Calculated properties

At the r²SCAN on r²SCAN+rVV10 geometries level, a surface W atom (bonded to H, O and 10 W; 1.2 Å below the adsorbate-free surface's top heavy atom) beside the adsorbed product of the step H2S → SH* + H* (H2S dissociates at a bond to H) on W(110), with half a layer of O in threefold hollows (2×1) (coverage 0.88 per nm²) (remark: the product may have lower forms) shows a Bader atomic charge q(W) in the electronic ground state of 0.55 e and a Bader charge on W in the core-hole state, including the charge of the hole of -0.01 e.